Relaxed structures from a DFT study of K on Sn's site next to a vacancy of O in SnO (P4/nmm)

They can include metastable forms, forms that only their symmetry keeps from distorting, and reference structures, such as a clean host or a free molecule. Many lattices were held, and may come from another functional. Learned potentials proposed many of the starting structures, and made any amorphous part.

A supercell with the defect (1 K, 59 O and 59 Sn atoms, charge +1), relaxed in r2SCAN:
119
Lattice="-3.8079 -7.6159 9.8774 7.6159 3.8079 9.8774 -7.6159 11.4238 0" pbc="T T T"
Sn -2.916 4.769 1.153
Sn -6.44 8.668 1.279
Sn -0.986 -0.938 3.811
Sn -0.997 2.825 3.793
Sn -4.781 2.864 3.778
Sn -0.942 6.62 3.78
Sn -4.747 6.706 3.812
Sn -4.731 10.485 3.785
O -4.794 0.918 4.892
O 0.938 2.805 4.908
O -4.763 4.804 4.919
O -2.838 6.677 4.944
O -0.922 8.567 4.867
O -6.645 10.499 4.896
O -2.789 10.507 4.912
O -4.717 12.376 4.928
O -0.944 -2.816 4.984
O -2.905 -0.981 4.977
O -1.003 0.94 4.987
O -2.921 2.848 4.954
O -0.973 4.71 4.962
O -6.627 6.734 4.983
O -4.703 8.622 4.973
Sn -2.804 12.421 5.984
Sn -2.863 -2.868 6.141
Sn -2.913 0.94 6.109
Sn 0.949 0.947 6.089
Sn 0.939 4.704 6.099
Sn -6.632 4.796 6.121
Sn -2.874 4.753 6.097
Sn -6.643 8.623 6.116
Sn -2.793 8.595 6.067
K -0.964 14.273 8.415
Sn -0.928 10.369 8.588
Sn -4.748 -1.037 8.714
Sn -1.018 -1.014 8.697
Sn -0.966 2.824 8.727
Sn -4.758 2.864 8.714
Sn -0.919 6.589 8.722
Sn -8.544 6.671 8.713
Sn -4.696 6.715 8.723
Sn 2.773 6.674 8.726
Sn -4.756 10.524 8.726
Sn 2.84 2.797 8.78
Sn -8.504 2.892 8.797
O -0.905 8.581 9.728
O -2.825 -4.795 9.81
O -6.631 -1.001 9.829
O 0.894 -0.99 9.786
O -4.731 0.909 9.808
O -1.022 0.906 9.84
O 2.801 4.725 9.797
O -4.736 4.802 9.839
O -4.783 -2.936 9.943
O -0.963 -2.888 9.899
O -2.886 -1.03 9.913
O 0.93 2.766 9.916
O -2.874 2.86 9.88
O -0.928 4.719 9.902
O -8.46 4.809 9.863
O -2.797 6.686 9.904
O 4.579 6.745 9.876
O -6.563 6.766 9.866
O -4.614 8.715 9.891
O 2.684 8.732 9.863
O -2.608 10.717 9.867
O 0.728 10.807 9.857
O -8.461 0.896 10.024
O 4.609 2.746 10.035
O -10.315 2.828 9.982
O -6.605 2.844 9.962
O 6.577 4.926 10.012
O 0.939 6.661 9.976
O 2.775 0.814 10.054
Sn -2.924 -6.669 11.016
Sn -2.863 -2.935 11.049
Sn 0.953 -2.818 11.014
Sn -2.883 0.912 11.014
Sn 4.721 4.717 11.037
Sn -6.611 4.813 11.032
Sn -2.852 4.754 11.034
Sn -2.769 8.635 11.008
Sn 0.901 8.61 11.037
Sn -6.539 0.911 11.062
Sn 0.83 0.878 11.057
Sn 0.967 4.709 11.055
Sn 4.552 0.979 11.192
Sn -4.733 6.728 13.545
Sn -0.976 -4.773 13.6
Sn -1.013 -0.976 13.643
Sn -4.726 2.871 13.586
Sn -0.957 2.853 13.633
Sn -0.888 6.706 13.645
Sn 2.848 -0.928 13.675
Sn 2.834 2.81 13.689
Sn -0.909 10.531 13.678
O -4.721 4.828 14.662
O -6.643 6.697 14.684
O -2.816 6.731 14.704
O -0.979 -2.896 14.792
O 2.857 -2.824 14.778
O 0.901 -0.973 14.79
O -1.01 0.942 14.776
O 0.921 2.823 14.806
O -2.86 2.897 14.799
O -0.942 4.786 14.786
O -0.899 8.605 14.825
O -2.837 10.474 14.808
O -2.88 -0.993 14.861
O 2.819 0.91 14.882
O 0.974 6.679 14.866
Sn 0.92 -2.866 15.891
Sn -2.875 0.958 15.94
Sn -2.846 4.81 15.866
Sn -2.819 8.595 15.911
Sn 0.896 0.931 15.976
Sn 0.952 4.75 15.968
Sn 2.795 -0.968 18.642
Sn -0.963 2.938 18.607
